formula, system, theory, remark, result
α-cristobalite SiO2(101) terminated by 4.9 non-geminal single silanol groups per nm², "reaction O-SiMe2(NMe2)* + H → O-SiMe2(NMeCH2)* + H2 (hydrogen abstraction by a radical; following O-H* + SiMe2(NMe2)2 → O-SiMe2(NMe2)* + HNMe2; the grafted Si is bonded to one O of the surface), 1.63 nm² cell", r²SCAN+rVV10, -, TS distance between the two H atoms that become bonded 1.02 angstrom; transition-state interatomic distance of the C–H bond broken in the reaction 1.29 angstrom; lower limit of the transition-state imaginary frequency 1048 cm⁻¹
"H-covered Si(001)-2×1, with its top two layers of Ge", "reaction H* + H* → H2(g) (recombinative desorption) at the two atoms of one dimer (Ge-H and Ge-H), 2.36 nm² cell", r²SCAN+rVV10, other bonds change too; the surface rearranged as it relaxed, TS distance between the two H atoms that become bonded 1.06 angstrom; TS bond length of the shorter of the two Ge–H bonds that are cleaved 1.72 angstrom; TS bond length of the longer of the two Ge–H bonds that are cleaved 2.00 angstrom; lower limit of the transition-state imaginary frequency 1208 cm⁻¹